Within DFT-LDA, Hf2Zr2S3Se5 (P3m1, trigonal) (+2% (0001) biaxial strain) is found to have an E_strain of 8.616 meV/atom and a half-trace of the in-plane stress tensor (compression negative) of 2.925 GPa.